Calculated properties

Q: What does r2SCAN+rVV10 give for CoPt2 (Immm) (on the lattice of RhPt2)?
A: The net moment is 0.93 μB/atom.

Task: estimate the MACE-MPA-0 (machine-learned potential) result for orthorhombic Y3SbS2 (Immm, No. 71).
Answer: bulk modulus 74 GPa

Task: estimate the SevenNet-0 (machine-learned potential) result for Mg2SiTeSe3 (Cm).
Answer: bulk modulus 26 GPa

Task: estimate the HSE06+BSE result for tetragonal ordered Rb0.5Li0.5Cl (P4/nmm, No. 129) (+2.4% uniaxial strain along [001]).
Answer: binding energy of the lowest direct exciton 0.870 eV, energy of the lowest bright exciton 5.454 eV and refractive index at 589 nm with excitons 1.739